Simulation summary

Q: What does LDA give for a nanosheet of Cr1 Si1 Te3?
A: The calculated widest gap near the Fermi level is 0.534 eV and the calculated gap between filled and empty levels is 0.534 eV.